Computed values

- gaseous B(PH3), name: (phosphine)boron: binary-encounter-Bethe (BEB) theory on Hartree-Fock orbitals with an ωB97M-V threshold (remark: not checked against measurements; a ground state's spin is unsure) total electron impact ionisation cross-section at 50 eV 7.52 Å², total electron impact ionisation cross-section at 70 eV 7.45 Å², total electron impact ionisation cross-section at 100 eV 6.85 Å², total electron impact ionisation cross-section at 200 eV 5.01 Å², total electron impact ionisation cross-section at 500 eV 2.77 Å², total electron impact ionisation cross-section at 1000 eV 1.63 Å²
- gaseous Mg(thd), name: (2,2,6,6-tetramethyl-3,5-heptanedionato)magnesium: binary-encounter-Bethe (BEB) theory on Hartree-Fock orbitals with an ωB97M-V threshold (remark: not checked against measurements) total electron impact ionisation cross-section at 50 eV 29.1 Å², total electron impact ionisation cross-section at 70 eV 31.0 Å², total electron impact ionisation cross-section at 100 eV 30.4 Å², total electron impact ionisation cross-section at 200 eV 24.3 Å², total electron impact ionisation cross-section at 500 eV 14.3 Å², total electron impact ionisation cross-section at 1000 eV 8.71 Å²